First-principles data

rhombohedral Na2Mg(CO3)2 in R-3 was studied in BLYP, where its ΔE_f equals -1.94 eV atom⁻¹.
Within HSEsol, iseite (Mn2Mo3O8) is found to have a ΔE_f of -2.07 eV atom⁻¹.
orthorhombic MgTe2O5 in Pbcn was studied in DFT-PBE, where its ΔE_f equals -1.47 eV atom⁻¹.
Within DFT-PBE, chalcopyrite CdSnP2 in I-42d is found to have a ΔE_f of -0.12 eV atom⁻¹. As measured, it has a formation enthalpy of -89.8 kJ/mol.
Within r²SCAN+D4, AlB2-type hafnium diboride is found to have a ΔE_f of -1.10 eV atom⁻¹. Experiment gives it a formation enthalpy of -80 kcal/mol, or -1.16 eV/atom (298 K).
hessite (silver(I) telluride) was studied in HSE06+D3, where its ΔE_f equals -0.13 eV atom⁻¹. In the lab, it shows a formation enthalpy of -36 kJ/mol (monoclinic, 298 K).
Within revPBE, alpha-Bi2O2(SeO3) in Aem2 is found to have a ΔE_f of -0.99 eV atom⁻¹. As measured, Bi2O2(SeO3) (Aem2) has a formation enthalpy of -959.49 kJ/mol (298.15 K, determinations scatter widely, none recommended, calorimetry).
defect chalcopyrite cadmium gallium sulfide was studied in DFT (r2SCAN), where its ΔE_f equals -0.85 eV atom⁻¹.